Calculated properties

r²SCAN predicts that CuZn2 (space group #63) has a real part of the dielectric constant at a wavelength of 633 nm of -10 and an imaginary permittivity ε″ at 633 nm of 6.3. r²SCAN predicts that Ta3Al2Si4 (space group #5) has a real part of the dielectric constant at a wavelength of 633 nm of 9.7 and an imaginary permittivity ε″ at 633 nm of 17. r²SCAN predicts that YZr2B6 (space group P6/mmm) has a real part of the dielectric constant at a wavelength of 633 nm of 9.3 and an imaginary permittivity ε″ at 633 nm of 16. r²SCAN gives Mn4InGeC2 (space group #187) a real part of the dielectric constant at a wavelength of 633 nm of 9.0 and an imaginary permittivity ε″ at 633 nm of 28.